Task: estimate the PBEsol result for Au$_{8}$Ag$_{3}$Al$_{2}$ in Cmmm.
Answer: mean density of states in a window of roughly ±0.4 eV centred on E$_{F}$ 0.297 states/eV per atom